First-principles data

B2CS [I-42d] by r²SCAN's bands fitted to HSE06's (with spin-orbit coupling) → HSE06 band gap of the underlying bands, including spin–orbit coupling 2.20 eV
ZnInAsSe [R3m] by r²SCAN's bands fitted to HSE06's (with spin-orbit coupling) → HSE06 band gap of the underlying bands, including spin–orbit coupling 0.85 eV
CaAl2Sb2O7 [R-3], temperature: 900, bands: hse06, carriers: electrons, doping: 19 by r²SCAN's bands fitted to HSE06's (with spin-orbit coupling) → HSE06 band gap of the underlying bands, including spin–orbit coupling 4.42 eV
Cu2GaBSe4 [I-4] by r²SCAN's bands fitted to HSE06's (with spin-orbit coupling) → HSE06 band gap of the underlying bands, including spin–orbit coupling 2.06 eV
InAsSe [Pnma] by r²SCAN's bands fitted to HSE06's (with spin-orbit coupling) → HSE06 band gap of the underlying bands, including spin–orbit coupling 1.16 eV
InSiTe3 [P-31m] by r²SCAN's bands fitted to HSE06's (with spin-orbit coupling) → HSE06 band gap of the underlying bands, including spin–orbit coupling 0.81 eV
pyrite-type CdS2 [Pa-3], temperature: 900, bands: hse06, carriers: electrons, doping: 19 by r²SCAN's bands fitted to HSE06's (with spin-orbit coupling) → HSE06 band gap of the underlying bands, including spin–orbit coupling 2.19 eV
RuSi2 [Cmce] by r²SCAN's bands fitted to HSE06's (with spin-orbit coupling) → HSE06 band gap of the underlying bands, including spin–orbit coupling 1.13 eV